Computed values

- Ba3Ca2Si2N6 (space group C2/c), (11-2) surface: DFT-r2SCAN surface energy σ 0.9 J m-2
- Hf1 N5 Sc4(3 1 0) surface (space group I4/m, #87): DFT-r2SCAN electron work function 2.3 eV
- Cd1 Li2 Se4 Sn1 (space group Pna21, #33): r2SCAN+rVV10 formation enthalpy -0.9 eV per atom
- Ag2CuPO4 (space group P1): DFT-r2SCAN bulk modulus B 79 GPa
- Cu8 Fe1 Ga7 O16 (space group P1, #1): HSEsol ρ_calc 5.90 g/cc, energy above the convex hull of competing phases 147 meV per atom
- As2 Ge1 Sc5 (space group Pnma, #62): r2SCAN+rVV10 volume per atom 20 Å^3/atom
- Ca1 In5 Pd1 (space group P4/mmm, #123): DFT-r2SCAN magnetic moment 0.0 μB/atom
- FeB-type HfSi, neutral hafnium vacancy (V_Hf): DFT-r2SCAN change in total supercell magnetisation on introducing a vacancy 0.00 μB
- Ca1 Cu2 Sn2(1 1 1) surface (space group P4/nmm, #129): DFT-r2SCAN surface energy σ 0.8 J m-2
- Fe64PtSi63 (space group Pm-3m): DFT-r2SCAN (remark: the magnetic order is undecided) maximum local magnetic moment 0.68 μB, magnetization 0.00 T, absolute spin polarisation at the Fermi level 7 %, FM stabilisation energy against the most favourable competing order -8.9 meV per magnetic atom
- Nb48Si15P (space group P1): DFT-r2SCAN magnetic moment 0.0 μB/atom
- O7 Pa2 Pb2 (space group Cmmm, #65): DFT-HSE06 computed energy band gap 3.2 eV
- C1 N1 Ta2 (space group P4/mmm, #123): DFT-r2SCAN volume per atom 11 Å^3/atom
- Cr1 H3 Na1 O6 Rb2 (space group R3, #146), without spin polarization: DFT-r2SCAN formation enthalpy -1.6 eV per atom
- In3 S2 Se2(4 0 -1) surface (space group C2/m, #12): DFT-r2SCAN surface energy σ 0.2 J m-2
- ThNiAl (space group P-62m): DFT-r2SCAN bulk modulus B 109 GPa